{"formula": "Al2BaO6Ti", "sg": "R32, no. 155", "xc": "PBE+U", "calculated E_g [eV]": 1.6}
{"formula": "Ta2W2MoC5", "sg": "C2", "case": "at 8 GPa", "xc": "MACE-MPA-0 (machine-learned potential)", "average volume per atom [Å^3/atom]": 11}